Simulation summary

At the a thermal average over PBEsol's bands (fitted to HSE06's) level, Mg6SbPN2 (P4/mmm) (carriers: electrons) shows an electrons' conductivity mass on HSE06's bands of 0.280 mₑ. At the a thermal average over PBEsol's bands (fitted to HSE06's, with spin-orbit coupling) level, chalcopyrite CuBS2 (carriers: electrons) shows an electrons' conductivity mass on HSE06's bands of 0.426 mₑ. At the a thermal average over PBEsol's bands (fitted to HSE06's) level, Hg5As2I4 (I-4) (carriers: electrons) shows an electrons' conductivity mass on HSE06's bands of 0.155 mₑ. According to a thermal average over PBEsol's bands (fitted to HSE06's), barium zincate (P3_121) (carriers: electrons) has an electrons' conductivity mass on HSE06's bands of 0.399 mₑ. According to a thermal average over PBEsol's bands (fitted to HSE06's), RbInO2 (R-3m) (carriers: electrons) has an electrons' conductivity mass on HSE06's bands of 0.309 mₑ. At the a thermal average over PBEsol's bands (fitted to HSE06's) level, CsYO2 (R-3m) (carriers: electrons) shows an electrons' conductivity mass on HSE06's bands of 0.500 mₑ. According to a thermal average over PBEsol's bands (fitted to HSE06's), Rb2ScInO4 (P2/m) (carriers: electrons) has an electrons' conductivity mass on HSE06's bands of 0.361 mₑ. According to a thermal average over PBEsol's bands (fitted to HSE06's, with spin-orbit coupling), Pb3TeI3Cl (P-3m1) (carriers: electrons) has an electrons' conductivity mass on HSE06's bands of 0.184 mₑ. According to a thermal average over PBEsol's bands (fitted to HSE06's), RbLiZnO2 (I-4m2) has an electrons' conductivity mass on HSE06's bands of 0.357 mₑ.